O4SnV (#113) (2:2 superlattice) was studied in HSE06 hybrid DFT, where its highest spin magnetic moment among all atomic sites equals 0.885 μB. Within HSE06 hybrid DFT, BrClCrFIn (#47) (3:3 superlattice) is found to have a highest spin magnetic moment among all atomic sites of 3.706 μB. Within DFT (PBEsol), HoGa2 (Fd-3m) is found to have a highest spin magnetic moment among all atomic sites of 3.506 μB. When HoGa2 (P6/mmm) is measured, the ordered moment is 9.5 μB (for Ho, 4.2 K). Within TASK, NdRbS2 (#166) is found to have a highest spin magnetic moment among all atomic sites of 2.990 μB. Zr2Ti2Mn3Rh (P4mm) (2 + 2 superlattice) was studied in WC (remark: doubtful: the result may owe much to the strain of another method's geometry), where its highest spin magnetic moment among all atomic sites equals 2.782 μB. A sheet of CrSCl was studied in LDA (VWN), where its highest spin magnetic moment among all atomic sites equals 2.795 μB. Within HSE06+D3(BJ), HfS4V (#164) is found to have a highest spin magnetic moment among all atomic sites of 1.102 μB. CoGa2MgSr (#123) was studied in DFT (PBEsol) (remark: doubtful), where its highest spin magnetic moment among all atomic sites equals 0.132 μB. As2ErP2Pd2Y (#99) (1:1 superlattice) was studied in PBEsol+U, where its highest spin magnetic moment among all atomic sites equals 2.976 μB. CsGdS2 (#166) was studied in PBEsol+SOC, where its highest spin magnetic moment among all atomic sites equals 6.734 μB and its maximum absolute site-resolved orbital moment m_orb equals 0.032 μB. Within HSE06 hybrid DFT, Ca2Eu2As2O (I4/mmm) (1 + 1 superlattice) is found to have a highest spin magnetic moment among all atomic sites of 6.916 μB. CsGdSe2 (#166) was studied in PBEsol+U, where its highest spin magnetic moment among all atomic sites equals 6.876 μB.